rock-salt MgS [Fm-3m], +2% biaxial strain in the (001) plane, other dimensions held by PBE+D3(BJ) (remark: doubtful) → hole effective mass (harmonic mean over directions) 0.497 mₑ
rock-salt HfC [Fm-3m], -3% uniaxial strain along [001] by DFT-PBEsol → D<sub>calc</sub> 13.21 g cm⁻³, mean nearest-neighbour distance 2.234 Å, minimum first-shell distance around C 2.234 Å, longest C bond length in the first coordination shell 2.315 Å, ⟨ε<sub>⊥</sub>⟩ 0.511 %; vs measured: unstrained HfC (cubic, Fm-3m): density 12.76 g/cm³ (theoretical (fully dense))